C2 O4 Zn1 [P2_1/c], Hg substituting for Zn (Hg_Zn), 1 in 6
functional: DFT-LDA
remark: doubtful: it includes the strain energy of another functional's geometry
substitutional energy: 2.88 eV

Ag1 F6 K1 [R-3m], Au substituting for Ag (Au_Ag), 1 in 4
functional: DFT-LDA
remark: doubtful: it includes the strain energy of another functional's geometry
substitutional energy: -1.12 eV

TaPd2 [Immm], Sn substituting for Pd, 1 in 18
functional: r2SCAN+rVV10
substitutional energy: 0.55 eV

ordered Mg0.25Zn0.75Se0.5Te0.5 [P3m1], Al substituting for Zn (Al_Zn) (next to 1 Se and 3 Te), 1 in 12
functional: DFT (PBEsol)
substitutional energy: 0.88 eV

Zn3V2O8 [Cmce], Co substituting for Zn (site 1 of 2), 1 in 6
functional: DFT (PBEsol)
substitutional energy: 1.68 eV

A15 Nb3Pt, Mn substituting for Pt (Mn_Pt), 1 in 8
functional: DFT (PBEsol)
substitutional energy: 1.27 eV

LiMn3S4F2 [P-3m1], Se substituting for S (3-fold site), 1 in 12
functional: rVV10
substitutional energy: 0.38 eV

Cd3 S2 Te1 [Fdd2], Cl substituting for S (Cl_S) (site 3 of 3), 1 in 8
functional: r2SCAN+D3(BJ)
remark: doubtful: it includes the strain energy of another functional's geometry
substitutional energy: 0.86 eV

ordered Pb4SnSe2.5Te2.5 [P1], Sb substituting for Te (Sb_Te) (site 2 of 5), 1 in 10
functional: HSE06 hybrid DFT
remark: doubtful: it includes the strain energy of another functional's geometry
substitutional energy: 1.53 eV

ordered Cd0.5Zn0.5S0.875Se0.125 [P3m1], In substituting for Zn (In_Zn) (site 3 of 4), 1 in 12
functional: MS1
remark: doubtful: it includes the strain energy of another functional's geometry
substitutional energy: 1.26 eV

Ba2 Nb5 O9 [P4/mmm], N substituting for O (N_O) (site 4 of 4), 1 in 18
functional: DFT (PBEsol)
substitutional energy: 2.53 eV

ordered Cd0.8Hg0.2Se0.2Te0.8 [P1], Ga substituting for Cd (Ga_Cd) (site 4 of 4), 1 in 12
functional: DFT (PBEsol)
substitutional energy: 0.75 eV

Mg3 O8 V2 [R-3m], S substituting for O (S_O) (3-fold site), 1 in 32
functional: r2SCAN meta-GGA
substitutional energy: 3.69 eV

Cu2 Ge1 Hg1 Se2 Te2 [C2], Au substituting for Hg (Au_Hg), 1 in 4
functional: SOGGA
remark: doubtful: it includes the strain energy of another functional's geometry
substitutional energy: 0.48 eV

Ba3 Mn1 O9 Sb2 [P-3m1], Mo substituting for Sb (Mo_Sb), 1 in 4
functional: DFT (PBEsol)
substitutional energy: -1.74 eV

Sb2 Sn2 Te5 [P-3m1], Ge substituting for Sb (Ge_Sb), 1 in 8
functional: rev-vdW-DF2
remark: doubtful
substitutional energy: -0.01 eV

Ge1 K1 S5 Ta1 [P-1], Hf substituting for Ta (Hf_Ta), 1 in 6
functional: DFT (PBEsol)
substitutional energy: -0.53 eV

Co7 Ge6 Ti4 [Im-3m], In substituting for Ge (In_Ge), 1 in 12
functional: MACE-MPA-0 (machine-learned potential)
substitutional energy: 1.73 eV

Ge5 Si2 Sn5 [P3m1], Al substituting for Ge (Al_Ge) (site 1 of 5), 1 in 15
functional: DFT (PBEsol)
remark: doubtful
substitutional energy: 0.31 eV

Bi1 Ge2 Ti5 [Fmmm], As substituting for Ge (As_Ge), 1 in 8
functional: DFT-LDA
remark: doubtful: it includes the strain energy of another functional's geometry
substitutional energy: -0.85 eV

Ga1 O2 P1 S2 [P1], Sb substituting for P (Sb_P), 1 in 6
functional: MACE-MPA-0 (machine-learned potential)
substitutional energy: 2.45 eV

ScZrRuFe [F-43m], Ta substituting for Zr, 1 in 8
functional: r2SCAN+SOC
remark: doubtful
substitutional energy: -0.28 eV

As3 Ir4 La2 Mn1 [C222], Sb substituting for As (Sb_As) (4-fold site), 1 in 9
functional: MS1
remark: not the ground state; doubtful: it includes the strain energy of another functional's geometry
substitutional energy: 0.32 eV

Pb5 S5 Se1 Sn1 [P3m1], Ag substituting for Sn (Ag_Sn), 1 in 4
functional: SevenNet-0 (machine-learned potential)
substitutional energy: 0.67 eV

Rh1 Ta5 [P4/mmm], Nb substituting for Ta (Nb_Ta) (site 2 of 3), 1 in 20
functional: DFT (PBEsol)
substitutional energy: 0.09 eV

B1 O3 Rh1 [R-3c], Pt substituting for Rh (Pt_Rh), 1 in 8
functional: DFT (PBEsol)
substitutional energy: 1.98 eV

Sr4 Zn1 [I4/mmm], Cu substituting for Zn (Cu_Zn), 1 in 5
functional: AM05
substitutional energy: 0.32 eV

C5 Hf2 Nb2 V1 [R3m], W substituting for vanadium (W_V), 1 in 4
functional: DFT (PBEsol)
substitutional energy: 0.55 eV

Ge3 Y5 [P6_3/mcm], Pt substituting for Ge (Pt_Ge), 1 in 12
functional: vdW-DF2
remark: doubtful: it includes the strain energy of another functional's geometry
substitutional energy: -0.53 eV

Cd2 Hg1 Te3 [Cc], Pb substituting for Hg (Pb_Hg), 1 in 6
functional: SevenNet-l3i5+D3(BJ) (machine-learned potential)
substitutional energy: 0.11 eV

Sb2 U1 [P4/nmm], P substituting for Sb (P_Sb) (5-fold site), 1 in 16
functional: DFT (PBEsol)
substitutional energy: -0.35 eV

F6 Ga1 Tl1 [R-3], Hg substituting for Tl (Hg_Tl), 1 in 4
functional: r2SCAN+D3(BJ)-ATM
substitutional energy: 3.58 eV